1. VWMn₂Fe₂AlSi (P4̄m2): DFT-r2SCAN volume per atom 12 Å³ per atom
2. NaTi₃ReRu₂AlBi (I4̄m2): DFT-r2SCAN calculated density 8.02 g/cm³, cohesion energy 5.15 eV/atom, density of states at the Fermi level 0.35 per eV per atom
3. KLiAgSbS4 (P-421m): r2SCAN+rVV10 heat of formation -0.8 eV/atom
4. Cs₂NaYBr₆ (112) (I4/m): DFT-r2SCAN surface energy σ 0.2 J/m^2
5. Bi₄GeTe₇ (P3̄m1): r2SCAN+rVV10 volume per atom 34 Å³ per atom
6. TaNbC (P3m1): DFT-r2SCAN computed band gap Eg 0.0 eV
7. AlSi₂S (P3̄m1): DFT-r2SCAN calculated density 2.21 g/cm³, decomposition energy ΔEd (compound minus competing phases) 14 meV/atom, cohesion energy 4.48 eV/atom
8. CsCo₂₀As₆ (P3̄m1): a learned potential, on slabs that it relaxed and DFT didn't weighted surface energy ⟨γ⟩ from the Wulff construction (slabs optimised with an ML potential, not with DFT) 1.25 J/m^2, surface area share of the dominant form in the equilibrium morphology (slabs relaxed by ML potential, not DFT) 65 %, flatness of the equilibrium crystal shape from slabs relaxed with a machine-learning potential rather than DFT 1, equilibrium morphology elongation (slabs optimised with an ML potential, not with DFT) 1.57, sphericity of the equilibrium crystal shape from slabs relaxed with a machine-learning potential rather than DFT 0.90
9. Li₃TlGa₂O₆ (Cmc2₁): r2SCAN+rVV10 calculated density 5.69 g/cm³, cohesion energy 4.44 eV/atom
10. Ca₉Sc₂O₁₂ (C2/m): DFT-HSE06 volume per atom 14 Å³ per atom
11. NaAgAu2Ti2O6 (Cmcm): DFT-r2SCAN volume per atom 13 Å³ per atom
12. Sr3Ni2O6 (R-3c), element: O: DFT-r2SCAN E_f(V_O) at the surface 1.81 eV